AcHgIn [C2/m] / r²SCAN / shear modulus 28 GPa / Young's modulus (Y) 71 GPa
cubic BaF₂ [Fm3̄m] / r²SCAN / shear modulus 26 GPa / Young's modulus (Y) 67 GPa [lab value: shear modulus 25.5 GPa (fluorite, 298 K, Hill average, pulse superposition), Young's modulus 65 GPa (cubic, 293 K, polycrystal average from single-crystal data)]